Q: What does r2SCAN+rVV10 give for a TaC(001)/Pca2_1-Hf$_{0.5}$Zr$_{0.5}$O$_{2}$(001)/TaC(001) capacitor under short-circuit boundary conditions (film thickness 8 cation planes, ordered cation arrangement, misfit strain taken up by rock-salt TaC, sharp interfaces, no domain walls, P measured from cubic fluorite) (remark: the same calculation in HSE06 missed its lab check; the electrode is strained by up to 5.3%)?
A: The electron barrier (interface that the polarization points away from) is 2.84 eV, the electron barrier (interface that the polarization points toward) is 1.29 eV, the hole barrier (interface that the polarization points away from) is 1.79 eV and the hole barrier (interface that the polarization points toward) is 3.33 eV.